First-principles data

WNbO4 (space group Cmmm), (100) face, thickness t = 3.5 Å; PET-MAD-S 1.6 (machine-learned potential); surface formation energy: 1.66 J/m^2
Cu (space group Fm-3m), (111) surface, 8.3 Å film; PET-MAD-S 1.6 (machine-learned potential); surface formation energy: 1.59 J/m^2; vs measured: Cu (Fm-3m): mean surface energy = 1.65 J/m²